First-principles data

Task: estimate the DFT-HSE06 result for the $\mathrm{Ca_{i}}$ defect in aluminum arsenide (in the lowest form on its migration path) (remark: not checked against measurements).
Answer: relaxation volume of the defect with charge +2, electron chemical potential at the VBM 22.7 Å^3 and V$_{rel}$ (q = +2, E$_{F}$ = CBM) 15.8 Å^3

Task: estimate the PW6B95-D3(BJ)//ωB97X-D3(BJ) result for the gas-phase ligand exchange Ni(Me-amd)2 + BH3 → NiH(Me-amd) + BH2N(C(CH3)(NCH3))(CH3) (Me-amd: N,N'-dimethylacetamidinate) (remark: not checked against measurements; spin-contaminated).
Answer: H(TS) − ΣH(isolated starting reactants) at 298 K for step 1 of 2 on the singlet path -128.1 kJ mol⁻¹

Task: estimate the DFT-r2SCAN result for an H atom (neighbours Zn at 1.66 Å (which has 3 O), Zn at 1.68 Å (3 O); nearest O at 2.76 and 2.76 Å) at two interstitial H from a split H2 (charge 0; as one H on metal and a hydroxyl; the metals nearest to either H are Zn at 1.7 Å, Zn at 1.7 Å, Zn at 2.3 Å, Ga at 2.4 Å and Ga at 2.6 Å) in low-density non-crystalline InGaZnO$_{4}$ (mass density 5.53 g/cm³) (remark: such values missed their lab check, which had only other elements; a learned potential made the glass).
Answer: NQCC C_Q for ²H 0.054 MHz and EFG asymmetry parameter η 0.65

Task: estimate the ωB97X-D3(BJ) result for gaseous BH2(NiPr2) (name: (diisopropylamino)borane).
Answer: E$_{ZPE}$ 5.974 eV

Task: estimate the DFT-HSE06 result for $\mathrm{Y_{Al}}$–$\mathrm{Mg_{Al}}$ in aluminum nitride (charge +1, spin 1, about C1 symmetry, nucleus: Al with 4 N at 1.85 to 1.91 Å, 1.91 Å from the atom with the most spin).
Answer: ²⁷Al C$_{Q}$ 6.98 MHz, EFG asymmetry parameter η 0.79, integrated spin magnetization in the atom's Voronoi volume -0.003 electrons, s contribution to the site's PAW-sphere spin magnetisation -0.003 electrons, p-projected spin magnetization within the atom's PAW sphere -0.004 electrons and N$_{d}$↑ − N$_{d}$↓ in the atom's PAW sphere 0.004 electrons

Q: What does r2SCAN+rVV10 give for a parallel bilayer of H-WTe2 on GaS midway between AbbA BcB and AbbA CaC stacking (sites lettered from the bottom, anions in capitals, strained to a common lattice) (remark: not checked against measurements)?
A: The energy relative to AbbA BcB stacking is 8.19 meV per unit cell, the interlayer gap Δz between the interfacial atomic planes is 3.534 Å and the potential step (top vacuum minus bottom vacuum) is -17.4 mV.

Q: What does r2SCAN-D4/SMD//B3LYP-D4 with no outer waters give for the aqueous conversion of [Ga(C2H3O2)3(H2O)3] (octahedral, singlet, ligand bound by 3 carboxyl O) to [Ga(C2H3O2)3(H2O)2] (octahedral, singlet, ligand bound by 4 carboxyl O) (balanced by liquid water; ligand, in any protonation state: acetate) (remark: not checked against measurements)?
A: The standard Gibbs energy difference (products − reactants) at 25 °C is 2.5 kJ mol⁻¹.

Task: estimate the DFT-r2SCAN result for an O vacancy (charge +2) in amorphous In-Ga-Zn-O (In:Ga:Zn = 1:1:2) (remark: not checked against measurements; a learned potential made the glass; without the cell's charged background, about 0.2 eV higher per unit of positive charge; with the core hole its sign may differ; some sites aren't minima in HSE06; most sites include a lasting rearrangement of the glass).
Answer: initial-state O 1s core-electron binding energy shift (ΔCEBE) from the same atoms in the defect-free host, averaged over O within 4 Å of the defect, mean of 35 sites sampled 0.21 eV, defect-induced change in the average initial-state 1s binding energy of the same oxygen atoms within 4 Å of the defect (minimum across 35 sites) -0.36 eV and ΔBE(O 1s) (initial state, with defect minus without for the same atoms, mean over O at r ≤ 4 Å from the defect, max over 35 sites) 0.47 eV

Task: estimate the RPBE//rev-vdW-DF2 result for the reaction 3/2 [RhCl(CO)2]2(g) + 11/6 Si3H8(g) → Rh3Si4(s) + 3/2 SiCl2(g) + 6 CO(g) + 22/3 H2(g) (remark: this method missed its lab check, putting depositions too far uphill).
Answer: electronic energy of reaction -0.21 eV

Task: estimate the DD-r2SCAN result for the $\mathrm{Ti_{Si}}$ defect in orthorhombic disilicon dinitride oxide (No. 36) (net spin 1 μB at charge -1 and 2 μB at charge -2) (remark: one charge is never the lowest (negative U); such barriers missed their lab check, and real ones can be far lower).
Answer: classical barrier for electron capture at charge state -1 (configuration-coordinate diagram) 0.01 eV and Marcus barrier for electron capture in charge state -1 0.01 eV

Task: estimate the DFT-HSE06 result for interstitial H near the Si$_{2}$N$_{2}$O/Si(001) interface (4.5 Å into the amorphous Si2N2O from interface 2, bonded to 1 N at charge +1, bonded to 1 N at charge -1) (remark: one site in one model; one charge is only metastable; its rebonding leaves an atom further out short of a bond; the H stays a proton, with its electrons on the stack's own atoms; its depth differs with its charge; this method missed its lab check).
Answer: ε(+1/-1) − E$_{VBM}$, Si 1.69 eV, depth of the (+1/-1) transition level below the Si conduction band edge -0.57 eV, +1/-1 trap level above the valence band edge of amorphous Si$_{2}$N$_{2}$O 3.32 eV, trap level (+1/-1) below E$_{C}$ of a-Si$_{2}$N$_{2}$O 1.69 eV, ε(0/-1) − E$_{VBM}$, Si -0.65 eV and depth of the (0/-1) transition level below the Si conduction band edge 1.77 eV

Q: What does transition-state theory on r2SCAN+rVV10 give for the reaction Se-Se + HCl → Se-Cl + H-Se of one molecule with one Se-Se bond in vitreous As$_{2}$Se$_{3}$ (at one 2.35 Å bond picked for a low transition state and for a low product, with the attacked Se bonded to 1 Se and 1 As, and the leaving Se to 1 Se and 1 As at an angle of 92° to the bond) (remark: not checked against measurements; a learned potential made the glass; the highest of 2 saddles; no tunnelling or back reaction)?
A: The log10 of the attempt frequency in s⁻¹ at 25 °C, including the zero-point energy factor is 12.7, the log10 rate coefficient (s⁻¹, molecule already at the bond, 400 °C) is 8.0, the log10 of the number of reactions per bond per second at 400 °C when equilibrated with the gas at 1 bar is -0.2, the log10 of the attempt frequency in s⁻¹ at 400 °C, including the zero-point energy factor is 12.2, the log10 rate coefficient (s⁻¹, molecule already at the bond, 900 °C) is 9.7 and the log10 of the number of reactions per bond per second at 900 °C when equilibrated with the gas at 1 bar is 2.1.

Task: estimate the rev-vdW-DF2//r2SCAN+rVV10 result for the reaction (O)2Ti(NMe2)2* + H2O → (O)2Ti(NMe2)(OH)* + HNMe2 (co-reactant's ligand exchange; following O-H* + Ti(NMe2)4 → O-Ti(NMe2)3* + HNMe2 and then O-H* + O-Ti(NMe2)3* → (O)2Ti(NMe2)2* + HNMe2; the grafted Ti is bonded to two O of the surface) on hydroxylated anatase TiO2(001), with 4.7 terminal OH per nm² (1.28 nm² cell) (remark: not checked against measurements; other bonds change too; the starting fragment isn't quite the equation's).
Answer: reactant adsorption energy (negative if bound) -0.88 eV

Q: What does r2SCAN+rVV10 give for the etch step (*O)2Si(OH)2 + HCl(g) + H2O(g) → (*O)2SiCl(OH) + H2O(g) + H2O(g) (HCl replacing OH, with H2O as the proton's relay) on α-quartz SiO2(0001) with 9.7 geminal silanols per nm² (1.44 nm² cell) (remark: this method missed its lab check on barriers; a higher saddle may lie on the way; the saddle covers only a later part of the step)?
A: The intrinsic activation energy (relative to the adsorbed reactant) is 1.19 eV, the apparent activation barrier relative to the separated reactants is 0.20 eV and the highest overall barrier between any state and a later state, with the desorption step counted is 1.47 eV.

Q: What does rev-vdW-DF2//r2SCAN+rVV10 give for the removal of one surface atom as TiI(g) on clean TiN(100) surface after uptake of 8.4 I atoms/nm² (0.71 nm² cell) (remark: not checked against measurements; an upper bound)?
A: The energy cost of removal at the easiest site found, with any ligands abstracted from the surface is 7.58 eV.

Task: estimate the PBEsol on rescaled r2SCAN geometries result for an additional Ar atom in a-Ta$_{2}$N (in one cell, at the highest saddle of the easiest endless path, with nearby atoms Ta 2.38, Ta 2.41, Ta 2.42, N 2.52, Ta 2.56, N 2.58, N 2.73 Å away, without zero-point energy) (remark: not checked against measurements; the chain of hops may not join up in DFT; for H in metallic glasses such barriers are mostly above the measured ones; a learned potential made the glass).
Answer: permeation barrier per Ar atom with respect to Ar gas 8.88 eV

Task: estimate the optB88-vdW//rev-vdW-DF2 result for the elementary step NH$_{3}$* → NH$_{2}$* + H* on I-covered Mo(321) with 6.3 preadsorbed I atoms per nm² (1.11 nm² cell) (remark: the same calculation in rev-vdW-DF2 missed its lab check on clean surfaces' barriers; the barrier may be too high, as the path starts above the reactants' lowest state; the layer rearranges into a higher form than its reference, and a lower one may exist).
Answer: E$_{a}$ from the adsorbed reactant 1.21 eV, activation energy of the reverse reaction from the separately adsorbed products 1.85 eV and ΔE$_{a}$,app (covered − clean), with gas-phase reference states 0.68 eV

Task: estimate the HISS result for O_i near the interfaces of the ZrO$_{2}$/SiO$_{2}$/Si(001) stack (2.4 Å into the amorphous SiO2 from interface 3, the second interface of SiO2 with ZrO2, bonded to 2 Si at charge 0, bonded to 2 Si at charge -2) (remark: one site in one model; shallow levels aren't counted).
Answer: q for all E$_{F}$ within the Si band gap -2 e

Task: estimate the r2SCAN on HSE06 geometries result for $\mathrm{N_{O}}$–$\mathrm{N_{O}}$ in rutile tin dioxide (charge +2, spin 1, about C1 symmetry, nucleus: Sn with 5 O at 2.01 to 2.08 Å and 1 N at 2.24 Å, 2.93 Å from the atom with the most spin) (remark: the isotropic part lacks core polarization).
Answer: isotropic component of the tin-119 hyperfine tensor -517 MHz and anisotropic ¹¹⁹Sn hyperfine coupling constant b (A∥ = a + 2b) -25.4 MHz

Q: What does DFT (LDA) give for a SnSSe/ZrSe$_{2}$ van der Waals bilayer midway between AbC AbC and AbC BcA stacking, upper SnSSe layer with Se facing ZrSe$_{2}$, S facing vacuum and Sn in between (sites lettered from the bottom, anions in capitals, strained to a common lattice) (remark: not checked against measurements; rough, as the gap is nearly or fully closed)?
A: The total energy relative to the AbC AbC-stacked bilayer is 29.99 meV per unit cell, the interlayer gap Δz between the interfacial atomic planes is 2.977 Å and the potential step (top vacuum minus bottom vacuum) is -281.5 mV.

Q: What does DFT-r2SCAN give for the H-decorated V_As near the interface between Al$_{2}$O$_{3}$ and cation-terminated In$_{0.5}$Ga$_{0.5}$As(001) (2.0 Å into the In0.5Ga0.5As from interface 1, the upper cation-terminated (001) face of In0.5Ga0.5As against Al2O3) (remark: one site in one model; the passivant doesn't stay bonded at the defect; includes a wider rearrangement of the stack; its depth differs with its charge; not checked against measurements)?
A: The binding energy of H relative to a free H atom (positive if bound), charge state +2 before and after binding is 3.31 eV.

Q: What does DFT (LDA) give for a bilayer of GaSe-type GaInS2 (S-Ga-In-S from the bottom) on HfSe2 in AbC AbbA stacking (sites lettered from the bottom, anions in capitals, strained to a common lattice) (remark: not checked against measurements)?
A: The VBM energy with the top-side vacuum level set to zero is -5.926 eV and the E$_{CBM}$ − E$_{vac}$ (top side) is -5.679 eV.

Task: estimate the optB86b-vdW on r2SCAN geometries result for Bi diffusion via vacancies in orthorhombic titanium disilicide (No. 70) (on Si's site, paired with a vacancy of Si, axes a < b < c, rich limits set by the pure elements or spontaneous vacancies, ignoring other compounds) (remark: the same calculation in r2SCAN missed its lab check; diffusion in real samples may be far faster).
Answer: activation energy of diffusion with equilibrium vacancies, Ti-rich 2.12 eV and activation energy of diffusion with equilibrium vacancies, Si-rich 2.95 eV

Task: estimate the PBEsol on r2SCAN geometries result for the W primary knock-on atom (PKA) in tungsten diselenide (2H polytype, bonded to 6 Se, 150-atom cell at 0 K, at r2SCAN+rVV10's lattice, kicked along [-1 0.52 0.48 0.11], 36° from pointing at a bonded neighbour, on a line that passes 0.9 Å from the W atom 3.2 Å ahead, one trajectory after a recoil of 51.4 eV) (remark: not checked against measurements).
Answer: stored defect energy after relaxation 6.28 eV

Q: What does DFT-HSE06 give for $\mathrm{Y_{Zr}}$–$\mathrm{Y_{Zr}}$ in tetragonal zirconium silicate (No. 141) (charge -1, spin 1/2, about Cs symmetry, nucleus: Zr with 8 O at 2.12 to 2.30 Å, 4.1 Å from the atom with the most spin)?
A: The ⁹¹Zr quadrupole coupling constant C$_{Q}$ is -22.9 MHz, the EFG asymmetry parameter η is 0.15 and the integrated spin magnetization in the atom's Voronoi volume is -0.001 electrons.

Q: What does r2SCAN with HSE06 band edges give for the $\mathrm{Rh_{Ge}}$ defect in α-quartz germanium dioxide (No. 152) (remark: less sure for a partly filled d or f shell; a charge may not be stable; an unsure finite-size correction; the carriers may be the host's own; the host's gap may be too narrow)?
A: The charge-state transition level (+3/+2) referenced to the VBM is 0.02 eV and the charge-state transition level (+3/+2) under the CBM is 5.46 eV.

Task: estimate the r2SCAN with semicore states result for an O atom (bonded to 2 In and 2 Ga at 1.90 to 2.29 Å) in amorphous In-Ga oxide (In:Ga = 2:1) (defect-free, quenched sample 5) (remark: such values missed their lab check; a learned potential made the glass).
Answer: C_Q(¹⁷O) 2.43 MHz

Q: What does r2SCAN on r2SCAN+rVV10 geometries give for a surface Hf atom (bonded to 4 O, and to 2 Cl of the adsorbate; 0.8 Å below the adsorbate-free surface's top heavy atom) beside intact adsorbed ZrCl4 on bare, unpassivated (001) surface of the monoclinic polymorph of HfO$_{2}$ (coverage 0.95 per nm²) (remark: the surface is metastable, as it has a lower form; partly dissociated, with a bond stretched by over 18%; a bond of the surface opens)?
A: The atoms-in-molecules (AIM) charge on Hf in the ground state is 2.54 e and the Bader charge of Hf with the core hole (hole charge included) is 2.65 e.

Q: What does HISS give for N replacing O near the interface of an amorphous HfO$_{2}$ layer on amorphous InGa$_{3}$Zn$_{2}$O$_{8}$ (1.5 Å into the amorphous InGa3Zn2O8 from interface 1, at a site bonded to 2 Ga + 1 Hf, Fermi level at the VBM of amorphous InGa3Zn2O8, against N2 molecules and O2 molecules) (remark: one site in one model; not checked against measurements)?
A: The E$_{form}$(q = 0) is 4.90 eV and the E$_{form}$(q = -1) is 7.63 eV.

Task: estimate the PBEsol ΔSCF on r2SCAN+rVV10 geometries result for an N atom (bonded to 3 H, and to Ge of the surface) of intact adsorbed NH3 on bare Ge(100) in the p(2×2) buckled-dimer reconstruction (coverage 0.78 per nm²).
Answer: N 1s core ionization energy (relative to the vacuum level of the surface with no adsorbate, calibrated using one experimental peak) 406.00 eV

Q: What does transition-state theory on RPBE with r2SCAN+rVV10's prefactor give for a single Zn atom adsorbed at the B step edge (triangular microfacet) of Al(111) (remark: the same calculation in r2SCAN+rVV10 missed its lab check on barriers)?
A: The k$_{edge}$ per path for hopping along the step foot (T = 25 °C) is 4.5e+08 s⁻¹, the k$_{edge}$ per path for hopping along the step foot (T = 100 °C) is 2.6e+09 s⁻¹, the k$_{edge}$ per path for hopping along the step foot (T = 250 °C) is 1.9e+10 s⁻¹ and the k$_{edge}$ per path for hopping along the step foot (T = 400 °C) is 5.6e+10 s⁻¹.

Task: estimate the PBEsol on r2SCAN geometries result for Mg diffusion via vacancies in hexagonal zirconium (No. 194) (on Zr's site, paired with a vacancy of Zr) (remark: not checked against measurements).
Answer: barrier to migration parallel to the (001) plane 0.67 eV, upper bound on the barrier to 3D long-range migration, E$_{m}$ 0.67 eV, maximum saddle-point energy of the dopant-moving jumps, with the lowest dopant–vacancy pair as zero 0.69 eV and impurity–vacancy binding energy (positive if attractive) 0.03 eV